DFT results

At the DD-r2SCAN level, Li(Zr) in baddeleyite (zirconium oxide) (N↑ − N↓ equivalent to 0 μB at q = -1 and 1 μB at q = -2) (remark: one charge is never the lowest (negative U); one vibration describes it poorly; from an extrapolated curve; such values missed their lab check) shows a dimensionless Huang–Rhys coupling constant S for the defect relaxing in charge state -1 from its charge -2 geometry of 30 and a dimensionless Huang–Rhys coupling constant S for the defect relaxing in charge state -2 from its charge -1 geometry of 110.